Calculated properties

At the r²SCAN level, TaW$_{5}$ in Cmmm (at a pressure of 1.5 GPa) shows a lowest optical phonon at the zone centre (negative if imaginary) of 151.1 cm⁻¹.

According to PBEsol, MgZnSSe in P-4m2 has a static dielectric constant of 8.3.

According to r²SCAN, La$_{3}$TaO$_{7}$ in Cmcm (in the Y$_{3}$TaO$_{7}$ lattice) has a lowest optical phonon at the zone centre (negative if imaginary) of 59.23 cm⁻¹, a mean electronic relative permittivity of 4.584 and a long-wavelength refractive index (mean over directions) of 2.141.

According to r²SCAN+SOC, Nb$_{3}$Ru in Fm-3m has a density of states within about 0.2 eV of the Fermi level of 0.569 states/eV per atom and a mean Fermi velocity of 5.343 10⁵ m/s.

According to PBEsol, Mg2ZnIn in Cmmm has a formation energy of -0.05 eV/atom.

According to r²SCAN+rVV10, Zr$_{3}$S$_{2}$Se$_{4}$ in P-3m1 (biaxially strained by -2% in the (0001) plane) has a calculated smallest direct gap of 0.890 eV.

At the PBEsol level, Hf$_{2}$Pt$_{2}$AlSb in I-42d (remark: doubtful) shows a static dielectric constant of 20.8.

At the PET-OMat-S+D3(BJ) (machine-learned potential) level, CuPt-ordered InAlP$_{2}$ shows a volume of 22.8 Å³/atom.

At the r²SCAN+D3(BJ) level, Y$_{3}$ScO$_{6}$ in R-3 shows a volume of 14.0 Å³/atom.

At the r²SCAN level, Sc$_{2}$TiSiC in P4/mmm shows a formation energy of -0.74 eV/atom.

According to HSE06, Nb2MoRu4Ag in P4/mmm has a calculated band gap of 0.00 eV.

According to PET-OMat-S (machine-learned potential), VWRhPt in Pmmm has a lowest optical phonon at the zone centre (negative if imaginary) of 87.96 cm⁻¹.

At the HSE06 level, YAgOS in R-3m shows a formation energy of -2.11 eV/atom.

According to PBEsol, TiTaAl6 in C2/m has a bulk modulus of 125 GPa.

At the PBEsol level, TiPtRu$_{2}$ in P4/mmm shows a volume of 14.0 Å³/atom.

At the rev-vdW-DF2 level, NbMoS$_{3}$Se in P3m1 shows a density of states within about 0.2 eV of the Fermi level of 0.503 states/eV per atom.